{"formula": "Al₂Mn₃Fe", "sg": "P4/mmm", "xc": "HSE06", "total magnetic moment per atom [μ_B/atom]": 2.41}
{"formula": "PdPtSe₄", "sg": "P2₁/c", "case": "+3% biaxial strain in the (001) plane", "xc": "rVV10", "min. optical phonon freq. at Γ (imag. as negative) [cm⁻¹]": 26.01}